Calculated properties

Zr4MoC5 [R-3m], interstitial F; r²SCAN (remark: with one C atom pushed out of its site); ΔV_rel(F_i): 18.6 Å^3
tetragonal AgIn3P2Te2 [#115], fluorine at an interstitial site; r²SCAN+rVV10; ΔV_rel(F_i): -0.1 Å^3; change in total magnetic moment of the cell on adding one F atom: 0.00 μB